Compound	System	Method	Remark	Result
gaseous SeOCl2	name: dichlorooxoselenium	ωB97X-D3(BJ)	-	Se–O distance 1.588 Å; Se–Cl interatomic distance (central atom to ligand) 2.181 Å; θ_Cl-Se-Cl 96 deg; Cl–Se–O angle 105 deg
gaseous SeO2Cl2⁻	doublet, anion of: dichlorodioxoselenium	ωB97X-D3(BJ)	-	Se–O interatomic distance (central atom to ligand) 1.607 Å; Se–Cl interatomic distance (central atom to ligand) 2.427 Å; θ_Cl-Se-Cl 124 deg; Cl–Se–O angle 105 deg; θ_O-Se-O 114 deg
gaseous SeOCl⁻	triplet, anion of: chlorooxoselenium	ωB97X-D3(BJ)	a ground state's spin is unsure	Se–O distance 1.660 Å; Se–Cl distance 2.864 Å; Cl–Se–O angle 180 deg